Relaxed structures from a DFT study of CH2CH2OH adsorbed on Rh(111) precovered with 2.5 Me-amd per nm²

They can include metastable forms and reference structures, such as a clean host or a free molecule. Learned potentials proposed many of the starting structures, and made any amorphous part.

A slab (C18H41N8ORh100), relaxed in rev-vdW-DF2 with the first 50 atoms held:
168
Lattice="13.4753 0 0 -6.7377 11.67 0 0 0 25" pbc="T T F"
Rh 0 1.556 6
Rh 2.695 1.556 6
Rh 5.39 1.556 6
Rh 8.085 1.556 6
Rh 10.78 1.556 6
Rh -1.347 3.89 6
Rh 1.348 3.89 6
Rh 4.043 3.89 6
Rh 6.738 3.89 6
Rh 9.433 3.89 6
Rh -2.695 6.224 6
Rh 0 6.224 6
Rh 2.695 6.224 6
Rh 5.39 6.224 6
Rh 8.085 6.224 6
Rh -4.043 8.558 6
Rh -1.347 8.558 6
Rh 1.348 8.558 6
Rh 4.043 8.558 6
Rh 6.738 8.558 6
Rh -5.39 10.892 6
Rh -2.695 10.892 6
Rh 0 10.892 6
Rh 2.695 10.892 6
Rh 5.39 10.892 6
Rh 1.348 0.778 8.2
Rh 4.043 0.778 8.2
Rh 6.738 0.778 8.2
Rh 9.433 0.778 8.2
Rh 12.128 0.778 8.2
Rh 0 3.112 8.2
Rh 2.695 3.112 8.2
Rh 5.39 3.112 8.2
Rh 8.085 3.112 8.2
Rh 10.78 3.112 8.2
Rh -1.347 5.446 8.2
Rh 1.348 5.446 8.2
Rh 4.043 5.446 8.2
Rh 6.738 5.446 8.2
Rh 9.433 5.446 8.2
Rh -2.695 7.78 8.2
Rh 0 7.78 8.2
Rh 2.695 7.78 8.2
Rh 5.39 7.78 8.2
Rh 8.085 7.78 8.2
Rh -4.043 10.114 8.2
Rh -1.347 10.114 8.2
Rh 1.348 10.114 8.2
Rh 4.043 10.114 8.2
Rh 6.738 10.114 8.2
Rh 0.003 4.665 10.338
Rh 8.089 4.665 10.339
Rh 5.397 9.337 10.343
Rh 0.024 0.004 10.416
Rh 2.7 0.021 10.423
Rh -1.337 2.319 10.372
Rh 1.353 2.331 10.369
Rh 4.033 2.334 10.373
Rh 6.749 2.319 10.37
Rh 9.425 2.325 10.377
Rh -2.696 4.671 10.363
Rh 2.697 4.684 10.364
Rh 5.393 4.678 10.37
Rh -4.035 7.003 10.365
Rh -1.36 6.999 10.367
Rh 1.363 6.999 10.374
Rh 4.045 7.006 10.373
Rh 6.728 6.995 10.383
Rh -5.388 9.348 10.375
Rh -0.003 9.33 10.352
Rh 2.696 9.348 10.375
Rh -2.696 9.355 10.368
Rh -1.359 11.664 10.368
Rh 1.345 11.666 10.378
Rh 4.037 11.659 10.375
Rh 5.393 1.561 12.498
Rh 10.797 1.572 12.501
Rh -1.342 3.899 12.496
Rh 1.339 3.924 12.492
Rh 4.053 3.886 12.492
Rh 6.744 3.883 12.502
Rh 9.432 3.892 12.513
Rh -0.007 6.228 12.501
Rh 8.095 6.206 12.512
Rh -4.037 8.513 12.5
Rh -1.35 8.538 12.521
Rh 6.731 8.545 12.511
Rh 1.334 8.562 12.508
Rh 4.048 8.578 12.503
Rh -0.016 10.869 12.506
Rh 5.392 10.88 12.513
Rh -0.001 1.565 12.63
Rh 2.681 1.6 12.647
Rh 8.093 1.551 12.649
Rh 2.699 6.229 12.64
Rh -2.692 10.872 12.631
Rh 2.694 10.902 12.649
Rh -2.692 6.194 12.719
Rh 5.387 6.217 12.656
Rh -5.369 10.837 12.661
N 8.201 1.419 14.689
N 0.12 1.775 14.659
N 2.44 1.995 14.661
N 2.845 6.224 14.68
N 5.176 6.164 14.693
H 9.051 7.526 14.672
N -5.118 10.598 14.686
N -2.796 10.796 14.669
N 2.595 11.049 14.693
H 11.586 1.232 14.847
H 4.518 1.911 14.848
H 6.955 3.093 14.802
H 7.221 5.744 14.837
C -2.542 5.845 14.784
H 0.791 5.875 14.807
H 3.344 9.099 14.797
H 6.274 10.598 14.838
H -0.767 11.304 14.77
H 10.221 5.04 15.047
H -1.518 5.468 14.961
C 8.822 0.431 15.343
C 1.261 2.086 15.284
C 4.01 6.284 15.336
H -2.11 7.885 15.344
C -3.944 10.592 15.325
C 12.347 1.795 15.414
C 3.656 2.307 15.405
C 1.6 6.283 15.437
C -1.546 10.867 15.42
C 7.63 2.519 15.46
H 3.811 3.401 15.507
C 6.4 6.088 15.485
C 3.155 9.949 15.474
C 7.148 10.351 15.462
H -1.518 2.822 15.555
C -2.795 7.064 15.646
O -4.153 7.5 15.628
H 1.314 7.321 15.696
H -1.187 9.869 15.735
H 8.402 3.221 15.828
H 7.062 9.287 15.754
H 6.707 7.068 15.89
H 4.12 10.213 15.948
H 7.031 2.16 16.317
H 6.311 5.369 16.32
H 2.456 9.603 16.257
H -1.63 11.516 16.311
H 12.451 1.313 16.403
H 3.665 1.846 16.41
H 1.638 5.677 16.359
H 7.1 10.975 16.372
C 1.196 2.568 16.719
H -2.585 6.826 16.709
C 8.95 0.516 16.85
C 4.014 6.5 16.836
C -3.918 10.362 16.82
H 0.292 3.17 16.879
H 2.062 3.188 16.971
H 4.91 7.049 17.146
H -4.682 9.634 17.109
H -2.952 9.964 17.145
H 9.093 1.555 17.171
H 3.136 7.074 17.154
H 3.062 11.599 17.214
H 8.041 0.137 17.348
H 1.164 1.726 17.431
H 4.006 5.542 17.384
H -4.102 11.303 17.367

A slab (C18H41N8ORh100), relaxed in rev-vdW-DF2 with the first 50 atoms held:
168
Lattice="13.4753 0 0 -6.7377 11.67 0 0 0 25" pbc="T T F"
Rh 0 1.556 6
Rh 2.695 1.556 6
Rh 5.39 1.556 6
Rh 8.085 1.556 6
Rh 10.78 1.556 6
Rh -1.347 3.89 6
Rh 1.348 3.89 6
Rh 4.043 3.89 6
Rh 6.738 3.89 6
Rh 9.433 3.89 6
Rh -2.695 6.224 6
Rh 0 6.224 6
Rh 2.695 6.224 6
Rh 5.39 6.224 6
Rh 8.085 6.224 6
Rh -4.043 8.558 6
Rh -1.347 8.558 6
Rh 1.348 8.558 6
Rh 4.043 8.558 6
Rh 6.738 8.558 6
Rh -5.39 10.892 6
Rh -2.695 10.892 6
Rh 0 10.892 6
Rh 2.695 10.892 6
Rh 5.39 10.892 6
Rh 1.348 0.778 8.2
Rh 4.043 0.778 8.2
Rh 6.738 0.778 8.2
Rh 9.433 0.778 8.2
Rh 12.128 0.778 8.2
Rh 0 3.112 8.2
Rh 2.695 3.112 8.2
Rh 5.39 3.112 8.2
Rh 8.085 3.112 8.2
Rh 10.78 3.112 8.2
Rh -1.347 5.446 8.2
Rh 1.348 5.446 8.2
Rh 4.043 5.446 8.2
Rh 6.738 5.446 8.2
Rh 9.433 5.446 8.2
Rh -2.695 7.78 8.2
Rh 0 7.78 8.2
Rh 2.695 7.78 8.2
Rh 5.39 7.78 8.2
Rh 8.085 7.78 8.2
Rh -4.043 10.114 8.2
Rh -1.347 10.114 8.2
Rh 1.348 10.114 8.2
Rh 4.043 10.114 8.2
Rh 6.738 10.114 8.2
Rh -2.693 4.667 10.336
Rh 2.699 4.669 10.344
Rh -6.735 11.666 10.34
Rh 2.697 0.008 10.378
Rh 5.389 0.014 10.371
Rh 1.363 2.328 10.379
Rh 4.046 2.338 10.372
Rh 6.727 2.328 10.376
Rh 9.446 2.326 10.371
Rh 12.12 2.324 10.377
Rh 0 4.678 10.375
Rh 5.392 4.686 10.373
Rh 8.083 4.667 10.355
Rh -1.349 7.003 10.374
Rh 1.337 6.997 10.374
Rh 4.055 6.999 10.367
Rh 6.749 6.996 10.411
Rh 9.427 6.999 10.369
Rh -2.7 9.325 10.407
Rh -0.017 9.333 10.362
Rh 2.696 9.348 10.372
Rh 5.405 9.328 10.362
Rh 8.084 9.319 10.397
Rh 1.361 11.658 10.365
Rh 4.044 11.668 10.371
Rh 0.007 1.552 12.507
Rh 8.067 1.57 12.5
Rh -1.345 3.885 12.505
Rh 1.352 3.897 12.507
Rh 4.035 3.914 12.504
Rh 6.732 3.887 12.503
Rh 9.437 3.874 12.502
Rh -2.686 6.196 12.486
Rh 2.694 6.224 12.509
Rh 1.365 8.574 12.497
Rh 4.02 8.571 12.493
Rh -5.392 10.897 12.51
Rh -2.699 10.877 12.508
Rh 0.004 10.898 12.495
Rh 5.404 10.899 12.491
Rh 5.383 1.556 12.64
Rh 5.383 6.244 12.646
Rh 8.122 6.161 12.627
Rh -4.04 8.538 12.585
Rh -1.323 8.562 12.637
Rh 6.702 8.569 12.639
Rh 2.698 10.909 12.646
Rh 2.703 1.556 12.661
Rh 10.781 1.553 12.653
Rh 0.008 6.239 12.651
N 10.656 1.424 14.696
N 2.91 1.554 14.704
N 5.243 1.586 14.684
C 8.533 5.812 14.668
N -0.097 6.422 14.694
N 5.335 6.481 14.696
N -1.147 8.504 14.677
N 6.42 8.548 14.718
N 2.779 11.059 14.69
H 0.844 1.27 14.832
H 7.311 1.287 14.786
H 11.435 3.362 14.8
H 0.561 4.447 14.831
H 8.931 4.791 14.833
O -4.264 8.18 14.842
H 8.212 8.232 14.816
H 1.479 9.426 14.783
H -2.362 10.206 14.788
H 4.843 4.457 14.855
H -2.934 6.613 14.88
H 7.408 10.384 14.894
H 7.55 5.867 15.161
C 9.512 6.813 15.234
C 10.127 0.382 15.346
C 4.082 1.645 15.345
C -0.534 7.514 15.334
C 5.682 7.595 15.332
C 6.491 1.635 15.438
C -1.652 9.651 15.425
C 6.605 9.829 15.409
H 5.695 10.46 15.364
C 1.687 1.519 15.498
C 11.226 2.516 15.477
C 0.453 5.328 15.485
C 4.764 5.375 15.462
C 2.147 9.99 15.455
H 3.69 5.529 15.676
H -0.842 10.352 15.703
H 6.746 2.664 15.76
H 1.459 5.561 15.887
H 2.883 9.267 15.857
H -1.29 2.236 15.954
H 1.458 2.498 15.961
H 1.728 0.751 16.293
H 6.473 0.974 16.325
H 10.532 2.879 16.258
H -0.209 5.047 16.325
H 9.526 6.791 16.347
H -2.208 9.347 16.328
H 1.533 10.378 16.288
H 5.304 5.203 16.41
H 6.914 9.7 16.462
C 4.089 1.82 16.85
C -0.33 7.62 16.831
C 5.278 7.793 16.779
C 10.216 0.34 16.858
H 4.978 8.832 16.958
H 0.606 7.134 17.133
H 4.437 7.148 17.052
H 11.155 0.785 17.208
H 3.207 2.378 17.186
H 4.979 2.365 17.182
H -0.29 8.665 17.154
H 3.429 10.983 17.236
H 9.389 0.907 17.32
H 4.08 0.844 17.364
H -1.152 7.13 17.381
H 6.117 7.57 17.462

A slab (C18H41N8ORh100), relaxed in rev-vdW-DF2 with the first 50 atoms held:
168
Lattice="13.4753 0 0 -6.7377 11.67 0 0 0 25" pbc="T T F"
Rh 0 1.556 6
Rh 2.695 1.556 6
Rh 5.39 1.556 6
Rh 8.085 1.556 6
Rh 10.78 1.556 6
Rh -1.347 3.89 6
Rh 1.348 3.89 6
Rh 4.043 3.89 6
Rh 6.738 3.89 6
Rh 9.433 3.89 6
Rh -2.695 6.224 6
Rh 0 6.224 6
Rh 2.695 6.224 6
Rh 5.39 6.224 6
Rh 8.085 6.224 6
Rh -4.043 8.558 6
Rh -1.347 8.558 6
Rh 1.348 8.558 6
Rh 4.043 8.558 6
Rh 6.738 8.558 6
Rh -5.39 10.892 6
Rh -2.695 10.892 6
Rh 0 10.892 6
Rh 2.695 10.892 6
Rh 5.39 10.892 6
Rh 1.348 0.778 8.2
Rh 4.043 0.778 8.2
Rh 6.738 0.778 8.2
Rh 9.433 0.778 8.2
Rh 12.128 0.778 8.2
Rh 0 3.112 8.2
Rh 2.695 3.112 8.2
Rh 5.39 3.112 8.2
Rh 8.085 3.112 8.2
Rh 10.78 3.112 8.2
Rh -1.347 5.446 8.2
Rh 1.348 5.446 8.2
Rh 4.043 5.446 8.2
Rh 6.738 5.446 8.2
Rh 9.433 5.446 8.2
Rh -2.695 7.78 8.2
Rh 0 7.78 8.2
Rh 2.695 7.78 8.2
Rh 5.39 7.78 8.2
Rh 8.085 7.78 8.2
Rh -4.043 10.114 8.2
Rh -1.347 10.114 8.2
Rh 1.348 10.114 8.2
Rh 4.043 10.114 8.2
Rh 6.738 10.114 8.2
Rh 1.349 2.335 10.34
Rh 8.089 4.669 10.342
Rh -0.006 9.329 10.345
Rh 5.39 9.333 10.342
Rh 2.699 0.003 10.369
Rh -1.352 2.34 10.376
Rh 4.048 2.35 10.373
Rh 6.75 2.322 10.37
Rh 9.422 2.33 10.371
Rh -2.676 4.665 10.389
Rh -0.002 4.669 10.369
Rh 2.708 4.66 10.366
Rh 5.394 4.666 10.374
Rh -4.028 7.003 10.361
Rh -1.341 6.987 10.398
Rh 1.336 6.989 10.379
Rh 4.054 6.994 10.375
Rh 6.738 6.986 10.401
Rh -2.697 9.347 10.378
Rh 2.688 9.346 10.374
Rh -5.392 9.351 10.378
Rh -6.724 11.663 10.374
Rh -1.36 11.665 10.371
Rh 1.344 11.664 10.376
Rh 4.031 11.661 10.374
Rh 0.012 1.555 12.504
Rh 2.694 1.58 12.501
Rh 5.391 1.558 12.499
Rh 10.805 1.554 12.504
Rh 9.433 3.849 12.493
Rh 1.362 3.877 12.494
Rh 6.749 3.873 12.494
Rh 2.676 6.24 12.503
Rh 8.072 6.239 12.544
Rh -4.059 8.563 12.509
Rh -1.358 8.551 12.521
Rh 1.331 8.56 12.507
Rh 4.035 8.563 12.505
Rh 6.722 8.57 12.512
Rh -0.023 10.87 12.505
Rh 5.394 10.89 12.507
Rh 8.09 1.539 12.644
Rh -1.331 3.883 12.641
Rh 4.043 3.902 12.643
Rh -2.756 6.231 12.643
Rh -0.018 6.216 12.643
Rh -2.698 10.894 12.64
Rh 5.373 6.224 12.655
Rh -5.381 10.898 12.655
Rh 2.692 10.897 12.654
H 8.547 6.123 14.446
C 9.673 5.905 14.454
N 8.184 1.419 14.689
N -1.122 3.958 14.678
N 4.098 4.05 14.686
H 9.753 4.826 14.703
N 0.066 5.963 14.675
N 5.288 6.057 14.695
H -2.955 8.373 14.671
N -5.167 10.942 14.69
N -2.834 10.979 14.678
N 2.585 11.052 14.698
H 2.766 2.439 14.793
H 6.946 3.103 14.78
H 6.094 7.982 14.811
H 3.381 9.121 14.806
H 6.24 10.671 14.806
H -0.75 10.762 14.757
H 10.959 2.412 14.861
H 0.771 7.919 14.865
C 8.795 0.426 15.346
C -0.368 4.866 15.306
C 4.752 5.015 15.341
C -3.997 11.005 15.337
C 0.785 6.977 15.439
C -1.593 10.939 15.448
C 7.572 2.497 15.459
C 11.769 2.872 15.454
C 3.467 2.981 15.452
C 5.885 7.132 15.482
O -3.386 8.11 15.528
C 3.168 9.967 15.481
C 7.09 10.853 15.485
C -3.257 6.701 15.639
H 1.848 6.706 15.596
H -0.975 2.07 15.674
H 4.204 2.243 15.822
H -2.201 6.416 15.795
H 8.322 3.177 15.908
H 6.85 6.84 15.939
H 0.136 0.122 16.03
H 5.349 0.228 15.962
H 4.123 10.256 15.958
H 7.132 10.02 16.211
H -1.597 10.118 16.187
H 6.915 2.114 16.262
H 2.884 3.367 16.308
H 5.208 7.491 16.278
H 2.476 9.601 16.263
H 11.332 3.229 16.405
H 0.309 7.177 16.417
H 9.654 6.431 16.555
C 0.002 4.645 16.759
C 4.894 4.929 16.848
C -4.002 11.08 16.846
C 8.89 0.487 16.857
H 0.067 3.574 16.983
H 0.973 5.099 16.986
H 1.892 0.008 17.212
H 8.931 1.523 17.21
H 4.891 3.888 17.188
H 5.83 5.392 17.18
H -3.079 11.524 17.232
H 3.046 11.639 17.221
H 8.013 0.009 17.327
H -4.091 10.064 17.264
H -0.743 5.087 17.442
H 4.067 5.452 17.359

A slab (C18H41N8ORh100), relaxed in rev-vdW-DF2 with the first 50 atoms held:
168
Lattice="13.4753 0 0 -6.7377 11.67 0 0 0 25" pbc="T T F"
Rh 0 1.556 6
Rh 2.695 1.556 6
Rh 5.39 1.556 6
Rh 8.085 1.556 6
Rh 10.78 1.556 6
Rh -1.347 3.89 6
Rh 1.348 3.89 6
Rh 4.043 3.89 6
Rh 6.738 3.89 6
Rh 9.433 3.89 6
Rh -2.695 6.224 6
Rh 0 6.224 6
Rh 2.695 6.224 6
Rh 5.39 6.224 6
Rh 8.085 6.224 6
Rh -4.043 8.558 6
Rh -1.347 8.558 6
Rh 1.348 8.558 6
Rh 4.043 8.558 6
Rh 6.738 8.558 6
Rh -5.39 10.892 6
Rh -2.695 10.892 6
Rh 0 10.892 6
Rh 2.695 10.892 6
Rh 5.39 10.892 6
Rh 1.348 0.778 8.2
Rh 4.043 0.778 8.2
Rh 6.738 0.778 8.2
Rh 9.433 0.778 8.2
Rh 12.128 0.778 8.2
Rh 0 3.112 8.2
Rh 2.695 3.112 8.2
Rh 5.39 3.112 8.2
Rh 8.085 3.112 8.2
Rh 10.78 3.112 8.2
Rh -1.347 5.446 8.2
Rh 1.348 5.446 8.2
Rh 4.043 5.446 8.2
Rh 6.738 5.446 8.2
Rh 9.433 5.446 8.2
Rh -2.695 7.78 8.2
Rh 0 7.78 8.2
Rh 2.695 7.78 8.2
Rh 5.39 7.78 8.2
Rh 8.085 7.78 8.2
Rh -4.043 10.114 8.2
Rh -1.347 10.114 8.2
Rh 1.348 10.114 8.2
Rh 4.043 10.114 8.2
Rh 6.738 10.114 8.2
Rh 9.435 2.338 10.339
Rh 2.695 4.663 10.342
Rh -0.004 9.336 10.337
Rh 2.692 0.003 10.374
Rh 5.377 0.001 10.369
Rh 10.784 0 10.377
Rh -1.345 2.347 10.37
Rh 1.358 2.325 10.368
Rh 6.732 2.332 10.363
Rh 4.029 2.351 10.411
Rh -2.684 4.662 10.361
Rh -0.002 4.667 10.377
Rh 5.397 4.664 10.365
Rh 8.078 4.673 10.392
Rh -1.341 6.998 10.372
Rh 1.332 6.994 10.368
Rh 4.055 7.007 10.357
Rh 6.728 6.982 10.408
Rh 9.427 7.001 10.377
Rh 2.696 9.347 10.379
Rh 5.393 9.346 10.373
Rh 8.081 9.328 10.36
Rh -2.711 9.351 10.406
Rh 1.365 11.661 10.363
Rh 6.726 11.664 10.369
Rh 5.415 1.547 12.506
Rh 8.105 1.54 12.489
Rh -0.004 1.553 12.494
Rh 10.782 1.573 12.504
Rh 1.358 3.882 12.496
Rh 9.447 3.882 12.496
Rh -2.704 6.234 12.495
Rh 2.66 6.241 12.467
Rh 4.047 8.532 12.508
Rh 6.717 8.542 12.521
Rh -1.336 8.566 12.504
Rh 1.34 8.56 12.508
Rh -5.411 10.886 12.501
Rh 0.014 10.89 12.497
Rh 2.699 1.559 12.644
Rh -1.347 3.897 12.645
Rh 4.045 3.916 12.595
Rh 6.771 3.85 12.606
Rh 5.404 6.18 12.632
Rh -4.038 8.572 12.566
Rh -2.681 10.91 12.649
Rh 5.387 10.88 12.647
Rh -0.018 6.22 12.663
Rh 8.11 6.231 12.67
Rh 2.712 10.878 12.653
N 4.659 5.057 14.428
H 3.137 6.527 14.501
N 6.513 3.678 14.625
N 2.696 1.395 14.682
N -1.298 4.031 14.69
N -0.144 6.06 14.711
H 8.147 8.63 14.701
N 2.899 10.914 14.696
N 5.23 10.892 14.695
N -2.667 11.182 14.686
H 11.397 2.092 14.798
H 8.235 2.509 14.819
H 1.696 3.228 14.784
C 8.33 6.168 14.757
H 1.041 7.775 14.833
H -1.177 9.729 14.799
H -6.173 11.142 14.817
H 0.846 11.256 14.812
O -4.362 8.509 14.867
H 8.659 5.147 15.015
H -3.125 6.895 15.077
C 5.49 4.277 15.194
C 3.645 5.809 15.181
H 7.318 6.323 15.174
C 3.321 0.409 15.335
C 9.309 7.151 15.348
C 4.064 10.828 15.346
C 1.921 2.368 15.44
C 7.367 2.812 15.429
C -0.791 5.077 15.35
C 11.532 2.969 15.454
C 0.423 7.149 15.499
C -1.868 10.253 15.478
C 1.667 10.938 15.474
C 6.46 10.865 15.474
H 2.868 5.16 15.617
H 6.834 1.893 15.732
H 0.947 1.96 15.775
H 10.53 3.266 15.82
H -0.355 7.803 15.935
H 1.401 9.942 15.876
H 6.677 9.86 15.89
H 4.107 6.43 15.97
H -2.493 9.489 15.971
H -1.262 10.776 16.241
H -1.332 2.645 16.317
H 2.471 2.748 16.32
H 7.74 3.325 16.334
H 1.074 6.782 16.316
H 6.438 11.587 16.311
H 1.718 11.656 16.314
H 9.233 7.186 16.457
C 5.244 4.083 16.671
C 3.182 0.294 16.839
H 5.397 3.03 16.946
C -0.965 5.144 16.855
C 4.064 10.652 16.851
H 4.233 4.371 16.971
H -3.536 10.912 17.148
H 2.24 0.732 17.187
H -1.94 4.74 17.151
H -0.901 6.172 17.224
H 3.161 10.132 17.189
H 4.931 10.068 17.179
H 5.957 4.681 17.263
H 4.006 0.809 17.363
H -0.191 4.551 17.372
H 4.104 11.626 17.368
